polar orthorhombic (Pca21) ZrO2 with La on 12.5% of the cation sites and W on 6.25% of the cation sites, no applied stress, one quasirandom Zr26La4W2O64 supercell, single-domain homogeneous reversal, Pbcm-mediated, O crossing from one side of the cation planes to the other / r2SCAN meta-GGA (remark: not checked against measurements) / barrier height for polarization switching 153.7 meV per formula unit / end-point energy difference of the switching path (final minus initial) at fixed dopant arrangement -5.3 meV per formula unit / Ps along c (ΔP/2) 75.7 μC cm⁻²
CH3C(C)O on the (111) surface of platinum / RPBE//rev-vdW-DF2 (remark: the same calculation in rev-vdW-DF2 missed its lab check) / formation energy referenced to gas-phase CH4, H2O and H2 4.04 eV
isolated Ag adatom on clean anatase TiO2(101) / GGA-PBEsol (remark: the same calculation in r2SCAN+rVV10 missed its lab check on barriers) / adatom migration barrier for hopping in the most favorable direction 0.639 eV
amorphous-phase In2O3, O atom (bonded to 4 In; 2.63 Å from the defect) at interstitial H (charge -1; as a hydroxyl; nearest metals In at 2.5 Å, In at 2.6 Å, In at 2.8 Å, In at 2.9 Å and In at 3.3 Å) / r2SCAN meta-GGA (remark: not checked against measurements; a learned potential made the glass; it may ionize in a larger cell; metals trap two of the electrons, and in HSE06 such forms are almost never as stable as charge +1; without the cell's charged background, about 0.2 eV higher per unit of positive charge; with the core hole its sign may differ) / initial-state ΔBE(O 1s) vs. the O mean in the defect-free film -0.45 eV / initial-state contribution to the O 1s binding energy shift, referenced to the same atom with no defect present -0.28 eV
SiO2 (amorphous, densified), reaction Si-O + NH3 → Si-NH2 + H-O of one molecule with one Si-O bond, one site chosen for a low-lying TS, d(Si–O) = 1.64 Å, ∠Si–O–Si = 122°, 4 O on the attacked Si, 2 Si on the leaving O / PBE0-D3(BJ) on r2SCAN+rVV10 geometries (remark: the glass is a bond-switching model) / computed supercell bandgap at the Γ point prior to insertion of the molecule 8.19 eV / computed band gap Eg of the simulation cell (Γ point, pre-reactive complex) 7.91 eV / computed Eg (Γ point, TS) 7.30 eV / computed product-state energy gap of the cell at the Gamma point 7.45 eV
aqueous cleavage of the Si-O bond of SiF-O at a corner of the prism Si6O9, on the edge between its two triangles, whose other corners bear H (a cluster model of SiO2) by acid hydrolysis with H3O⁺, 3 extra explicit H2O, [etchant] = 1 M, associative alternative to the lowest pathway found / PBE0-D3(BJ)/SMD//B3LYP-D4 (remark: this method missed its lab check; probably too high, as the hydronium must stay beside the bond) / Gibbs free energy barrier at 25 °C (largest rise from the reactants or any preceding minimum) 107.9 kJ/mol
amorphous ternary oxide containing indium and gallium in a mole ratio of 1 to 2, Ga atom (bonded to 5 O at 1.86 to 2.06 Å) (the lower in coupling of 2 such), defect-free, melt-quenched sample 8 / HSE06 on r2SCAN geometries (remark: such values missed their lab check; a learned potential made the glass) / ⁷¹Ga quadrupole coupling constant (C_Q) -15.2 MHz
reaction AlH3(N(CH3)3)* → AlH3* + N(CH3)3* on Al/Ir-terminated IrAl(110) precovered with 15.6 Ir per nm², 1.02 nm² surface supercell / rev-vdW-DF2 (remark: this method missed its lab check on clean surfaces' barriers; a bond is so stretched that an adsorbate may be little more than its pieces; an adsorbed state may be short-lived; it may split as it lands; no saddle, and the path may rise further) / proposed-path barrier height above the adsorbed initial state 1.86 eV